Q: What does MACE-MPA-0 (machine-learned potential) give for HfNi6Ge6 in P6/mmm?
A: The formation energy from the elements is -0.34 eV per atom.

Q: What does PBEsol give for rhombohedral LaGaO3 in R-3c?
A: The formation energy from the elements is -2.81 eV per atom.

Q: What does r2SCAN+rVV10 give for AgAuB2O4 in C2, no. 5 (remark: doubtful: it includes the strain energy of another functional's geometry)?
A: The formation energy from the elements is -1.56 eV per atom.

Task: estimate the MS-B86bl result for C28H10F8Te4 in P21/c (remark: doubtful: it includes the strain energy of another functional's geometry).
Answer: formation energy from the elements -0.12 eV per atom

Task: estimate the PBEsol result for Fe3AlSn2 in P6/mmm, no. 191.
Answer: formation energy from the elements -0.10 eV per atom

Task: estimate the PET-OMat-S (machine-learned potential) result for Nb4Al in Fmmm.
Answer: formation energy from the elements -0.10 eV per atom

Task: estimate the r²SCAN result for Sb3Al2P4As in R3m.
Answer: formation energy from the elements -0.09 eV per atom

Q: What does vdW-DF-cx give for Sr3HfGeO7 in I4mm (remark: doubtful: it includes the strain energy of another functional's geometry)?
A: The formation energy from the elements is -3.00 eV per atom.

Q: What does GAM give for Fe8Li3ZnGe4 in I4/mmm (remark: doubtful)?
A: The formation energy from the elements is 0.15 eV per atom.

Q: What does r²SCAN give for PbCd2SSe2 in P3m1 (remark: doubtful: it includes the strain energy of another functional's geometry)?
A: The formation energy from the elements is -0.66 eV per atom.

Task: estimate the r²SCAN result for Ba2TeSe2 in I4/mmm, no. 139.
Answer: formation energy from the elements -1.87 eV per atom

Task: estimate the r²SCAN result for LaScAl2O6 in P-3m1, no. 164.
Answer: formation energy from the elements -3.42 eV per atom

Task: estimate the PET-OMat-S (machine-learned potential) result for Nb2W4C3N3 in P3m1, no. 156.
Answer: formation energy from the elements -0.40 eV per atom

Task: estimate the r²SCAN result for NaLiSn4Cl10 in I422, no. 97.
Answer: formation energy from the elements -1.29 eV per atom

In experiments on IrSi (Pnma), the formation enthalpy is -134 kJ/mol, or -0.694 eV/atom (298 K).
Task: estimate the RPA@r2SCAN result for IrSi in Pmmn, no. 59.
Answer: formation energy from the elements -0.52 eV per atom

Task: estimate the r2SCAN+rVV10 result for Hf3Fe4Ga in R-3m.
Answer: formation energy from the elements -0.10 eV per atom

Task: estimate the r²SCAN result for Cu2ZnGeTe4 in Ama2, no. 40.
Answer: formation energy from the elements -0.23 eV per atom

Q: What does optPBE-vdW give for Pd6NiGa in P4/mmm, no. 123?
A: The formation energy from the elements is -0.19 eV per atom.

Q: What does RPA@PBEsol give for MoIr3Co2 in C2/m, no. 12 (remark: doubtful: it includes the strain energy of another functional's geometry)?
A: The formation energy from the elements is 0.01 eV per atom.

Q: What does SOGGA give for La6Co2Pd in P-31m, no. 162?
A: The formation energy from the elements is -0.12 eV per atom.

Task: estimate the SCAN result for IrCoCu2Al6 in P3m1, no. 156 (remark: doubtful: it includes the strain energy of another functional's geometry).
Answer: formation energy from the elements -0.59 eV per atom

Task: estimate the r²SCAN result for HfTa2SiC4 in R3m, no. 160.
Answer: formation energy from the elements -0.44 eV per atom

Task: estimate the HSE06 result for SrCuTeF in P4/nmm (remark: doubtful: it includes the strain energy of another functional's geometry).
Answer: formation energy from the elements -2.10 eV per atom

Q: What does HSE06 give for NbWCo3 in Cc, no. 9 (remark: doubtful: it includes the strain energy of another functional's geometry)?
A: The formation energy from the elements is 0.44 eV per atom.

Q: What does LDA give for Sr2TiPtO6 in I4/m, no. 87 (remark: doubtful: it includes the strain energy of another functional's geometry)?
A: The formation energy from the elements is -2.72 eV per atom.

Task: estimate the r2SCAN+D3(BJ) result for C4Cl4S3 in P-1, no. 2.
Answer: formation energy from the elements -0.02 eV per atom

Q: What does PBEsol give for Ga2SnTe in I-42d, no. 122?
A: The formation energy from the elements is -0.11 eV per atom.

Task: estimate the PBEsol+D3(BJ) result for BeHgSnSe4 in I-4.
Answer: formation energy from the elements -0.37 eV per atom

Task: estimate the WC result for Ca2La3YO8 in Amm2, no. 38 (remark: doubtful: it includes the strain energy of another functional's geometry).
Answer: formation energy from the elements -3.18 eV per atom

Task: estimate the r²SCAN result for CoAu3 in Pm-3m (remark: not the ground state).
Answer: formation energy from the elements 0.11 eV per atom

Q: What does r²SCAN give for Na2CdGeSe2Te2 in Fmm2?
A: The formation energy from the elements is -0.67 eV per atom.

Task: estimate the PBEsol result for Ta2VMo5 in I4/mmm, no. 139.
Answer: formation energy from the elements -0.14 eV per atom